DFT results

Compound & System & Theory & Remark & Result \\
\hline
SiH$_3$SiH$_2$* dissociation into SiH$_3$* and SiH$_2$* on Mo(111) & - & r²SCAN+rVV10//rev-vdW-DF2 & not checked against measurements & reaction energy (each species adsorbed separately) -2.25 eV \\
Ru–C$_2$H$_5$ bond cleavage in adsorbed Ru(C$_2$H$_5$), giving Ru* + C$_2$H$_5$*, on Ru(10$\bar{1}$1) & - & optB88-vdW//rev-vdW-DF2 & this method puts whole depositions too far uphill & reaction energy (each species adsorbed separately) 0.16 eV \\
the reaction cyclo[C(CH2)CHCHCHCH]* + O* → cyclo[C(CH)CHCHCHCH]* + OH* on Ir(111) & - & optB88-vdW//rev-vdW-DF2 & not checked against measurements & reaction energy (each species adsorbed separately) 0.93 eV \\
amorphous SiO2 with 4.1 OH per nm² & reaction O-H* + HfI4 → O-HfI3* + HI at a full inhibitor layer of acetic acid (bound by AcOH + OH* → C2H3O2* + H2O; 3.4 per nm²), 1.45 nm² cell & optB88-vdW//r²SCAN+rVV10 & not checked against measurements; one patch of a glass that a learned potential made; the slab has a lower form & reaction energy (from the separated reactants to the adsorbed products) -1.08 eV; reaction energy (from the separated reactants to the separated products) -0.56 eV \\